Simulation summary

We ran r²SCAN on La6Fe2Zn (space group Immm) and found that its net magnetic moment is 0.02 μB per atom.

We ran r²SCAN on YScRuO6 (space group P-31c) and found that its net magnetic moment is 0.22 μB per atom.